{"formula": "amorphous In-Ga oxide (In:Ga = 2:1)", "case": "O atom (neighbours Ga at 1.86 Å (which has 4 O), In at 2.11 Å (5 O), In at 2.29 Å (6 O), In at 2.39 Å (7 O)), defect-free, quenched sample 8, 1 eV broadening, energy scale calibrated to ZnO's measured peak", "xc": "LAK with a full core hole on r2SCAN geometries", "remark": "such values missed their lab check; a learned potential made the glass", "rising-edge energy at 0.25 Mb in the O K-edge absorption spectrum [eV]": 531.78, "O K-edge absorption centroid position in the 528–548 eV window [eV]": 538.86, "position of the 1st of 4 absorption peaks at the O K edge [eV]": 533.6, "O K-edge absorption peak energy (2nd of 4 peaks) [eV]": 536.4, "position of the 3rd of 4 oxygen K-edge X-ray absorption peaks [eV]": 539.9, "O K-edge XANES peak energy (peak 4 of 4) [eV]": 546.2}
{"formula": "InAlP2", "sg": "P-4m2, No. 115", "case": "Bi replacing P", "xc": "r2SCAN meta-GGA", "N_unpaired (q = +1)": 1, "N_unpaired (q = 0)": 0.0, "μ_Bi in the PAW sphere at defect charge state q = +1 [μ_B]": 0.32}
{"formula": "reaction WOCl4(g) + 3/2 chd(g) → W(s) + 4/3 C6H6(g) + CO(g) + 4 HCl(g)", "case": "chd: 1,3-cyclohexadiene", "xc": "optB88-vdW//rev-vdW-DF2", "remark": "this method missed its lab check, putting depositions too far uphill", "ΔE_elec of reaction [eV]": 2.96, "reaction Gibbs energy at 200 °C with all gaseous species at partial pressures of 1 bar [eV]": 0.04, "reaction Gibbs energy at 300 °C with all gaseous species at partial pressures of 1 bar [eV]": -0.47, "reaction Gibbs energy at 400 °C with all gaseous species at partial pressures of 1 bar [eV]": -0.99}
{"formula": "gaseous SeH(NiPr2)", "case": "name: (diisopropylamido)hydridoselenium", "xc": "r2SCAN-D4//ωB97X-D3(BJ)", "remark": "not checked against measurements", "vertical ionisation energy (VIE) [eV]": 7.91, "adiabatic electron affinity (AEA) with the anion as a loose complex of fragments [eV]": 0.87, "vertical detachment energy (VDE) of the anion as a loosely bound fragment complex [eV]": 2.45}
{"formula": "bare TiO2-terminated tetragonal SrTiO3(001)", "case": "etch step *TiCl + HCl(g) → *TiCl-Cl + H (on 1 O) (HCl splitting its H-Cl bond; once the site has reacted with 1 HCl), periodic surface cell, 1.21 nm² in area", "xc": "r2SCAN+rVV10", "remark": "the saddle covers only a later part of the step; the saddle may be that of another motion", "Bader charge of the reacting Ti at the TS [e]": 2.27, "Bader charge of the reacting O at the TS [e]": -1.25, "Bader charge of the reacting Cl at the TS [e]": -0.28, "Bader charge of the reacting H at the TS [e]": 0.32}
{"formula": "hydroxylated w-ZnO(0001) with a bridging OH coverage of 5.6 nm⁻²", "case": "adsorbed product of the step O-H* + SiH(NMe2)3 → O-SiH(NMe2)2* + HNMe2, coverage = 0.92/nm2", "xc": "r2SCAN on r2SCAN+rVV10 geometries", "remark": "the slab has an unscreened polarization field; the product may have lower forms", "adsorbate-induced vacuum level shift relative to the adsorbate-free surface [eV]": 0.39}
{"formula": "magnesium and niobium co-doped tetragonal-phase HfO2 (P42/nmc), at 3.12% and 6.25% of cation sites, respectively", "case": "zero stress, one Hf29Nb2MgO64 special quasirandom structure (SQS)", "xc": "r2SCAN+rVV10", "remark": "the cell is held, and may deform if free", "mean Born effective charge on Nb atoms [e]": 6.07, "mean Born effective charge on Hf atoms [e]": 5.28, "mean Born effective charge on Mg atoms [e]": 2.29, "mean Born effective charge on O atoms [e]": -2.62}
{"formula": "amorphous gallium zinc oxide with an atomic Ga:Zn ratio of 2:1", "case": "Zn atom (bonded to 5 O and 1 H; to 5 O without the defect; 1.82 Å from the defect) at interstitial H (charge -1; as H on metal; nearest metals Ga at 1.6 Å, Zn at 1.8 Å, Ga at 2.9 Å, Ga at 3.2 Å and Zn at 3.2 Å)", "xc": "r2SCAN meta-GGA", "remark": "not checked against measurements; a learned potential made the glass; usually not the lowest form at this charge; without the cell's charged background, about 0.2 eV higher per unit of positive charge; with the core hole its sign may differ", "initial-state ΔBE(Zn 1s) vs. the Zn mean in the defect-free film [eV]": -0.01, "Zn 1s binding energy shift without final-state effects, relative to the same atom in the absence of the defect [eV]": 0.09}